Computed values

Task: estimate the rev-vdW-DF2 result for CHCC adsorbed on the Al/Sc termination of Al3Sc(111) (remark: this method missed its lab check).
Answer: reaction energy of formation from gaseous CH4 and gaseous H2 4.19 eV